Calculated properties

* Cd2SiS4(101) surface (I-42m, No. 121): the study of adsorption in HSE06+D4 (starting from r2SCAN's structures) HSE06+D4 adsorption energy of hydrogen 1.68 eV
* NiPdSi2 (Pmc21), (110) surface: the study of adsorption in HSE06+D4 (starting from r2SCAN's structures) HSE06+D4 adsorption energy of hydrogen -0.74 eV, adsorption energy E_ads of CO calculated using HSE06 with the D4 dispersion correction -1.02 eV, HSE06-D4 adsorption energy of H relative to that of CO 0.28 eV
* antiperovskite Ti3TlC(100) surface: the study of adsorption in HSE06+D4 (starting from r2SCAN's structures) HSE06+D4 adsorption energy of hydrogen -1.10 eV
* monoclinic NbTe2(20-1) surface: the study of adsorption in HSE06+D4 (starting from r2SCAN+rVV10's structures) HSE06+D4 adsorption energy of hydrogen 0.16 eV
* KAu3Sn3(001) surface (Pmmn, No. 59): the study of adsorption in HSE06+D4 (starting from r2SCAN's structures) HSE06+D4 adsorption energy of hydrogen -0.12 eV
* orthorhombic Sr2Si(001) surface: the study of adsorption in HSE06+D4 (starting from r2SCAN's structures) (remark: at this coverage) HSE06+D4 adsorption energy of hydrogen -0.37 eV
* HgZn2Te3(010) surface (Cc, No. 9): the study of adsorption in HSE06+D4 (starting from r2SCAN's structures) HSE06+D4 adsorption energy of hydrogen 1.37 eV
* SrSn2P2(0001) surface (R-3m, No. 166): the study of adsorption in HSE06+D4 (starting from r2SCAN+rVV10's structures) (remark: at this coverage) HSE06+D4 adsorption energy of hydrogen 1.11 eV
* alpha-Nb2C(011) surface (Pnma, No. 62): the study of adsorption in HSE06+D4 (starting from r2SCAN's structures) HSE06+D4 adsorption energy of hydrogen -1.44 eV
* Li5Cu7(20-1) surface (C2/m, No. 12): the study of adsorption in HSE06+D4 (starting from r2SCAN's structures) (remark: on one of two sides that nearly tie) HSE06+D4 adsorption energy of hydrogen -0.51 eV, hydrogen adsorption energy minus sulfur adsorption energy using HSE06 with the D4 dispersion correction 2.30 eV
* Na3Pd20P6(111) surface (Fm-3m, No. 225): the study of adsorption in HSE06+D4 (starting from r2SCAN's structures) HSE06+D4 adsorption energy of hydrogen -0.69 eV, HSE06+D4 adsorption energy of sulfur -1.70 eV, hydrogen adsorption energy minus sulfur adsorption energy using HSE06 with the D4 dispersion correction 1.01 eV
* Zr2S(010) surface (Pnnm, No. 58): the study of adsorption in HSE06+D4 (starting from r2SCAN's structures) HSE06+D4 adsorption energy of hydrogen -1.44 eV
* cubic ZnS(110) surface, slab: large: the study of adsorption in HSE06+D4 (starting from r2SCAN's structures) HSE06+D4 adsorption energy of hydrogen 1.81 eV
* LiHf3N4(100) surface (I4/mmm, No. 139): the study of adsorption in HSE06+D4 (starting from r2SCAN's structures) HSE06+D4 adsorption energy of hydrogen -0.06 eV
* Ga2GeTe(110) surface (I-42d, No. 122): the study of adsorption in HSE06+D4 (starting from r2SCAN+rVV10's structures) HSE06+D4 adsorption energy of hydrogen 0.14 eV
* Cu3Be (P4/mmm), (102) surface: the study of adsorption in HSE06+D4 (starting from r2SCAN's structures) HSE06+D4 adsorption energy of hydrogen -0.52 eV
* zinc-blende GeSi (F-43m), (110) surface: the study of adsorption in HSE06+D4 (starting from r2SCAN's structures) HSE06+D4 adsorption energy of hydrogen -0.42 eV
* ZnAlSbTe(010) surface (Pmn21, No. 31), slab: large: the study of adsorption in HSE06+D4 (starting from r2SCAN+rVV10's structures) HSE06+D4 adsorption energy of hydrogen 1.47 eV
* Sr2Cu3Ge5 (Ibam), (101) surface: the study of adsorption in HSE06+D4 (starting from r2SCAN's structures) HSE06+D4 adsorption energy of hydrogen -0.40 eV, adsorption energy E_ads of CO calculated using HSE06 with the D4 dispersion correction -0.84 eV, HSE06-D4 adsorption energy of H relative to that of CO 0.45 eV
* TaMo2(110) surface (I4/mmm, No. 139): the study of adsorption in HSE06+D4 (starting from r2SCAN's structures) HSE06+D4 adsorption energy of hydrogen -1.07 eV
* Sr2Bi2O2S3(20-1) surface (C2/m, No. 12): the study of adsorption in HSE06+D4 (starting from r2SCAN's structures) HSE06+D4 adsorption energy of hydrogen 1.00 eV
* SrPd2Zn2(114) surface (I4/mmm, No. 139): the study of adsorption in HSE06+D4 (starting from r2SCAN's structures) HSE06+D4 adsorption energy of hydrogen -0.74 eV, adsorption energy E_ads of CO calculated using HSE06 with the D4 dispersion correction -1.21 eV, HSE06-D4 adsorption energy of H relative to that of CO 0.47 eV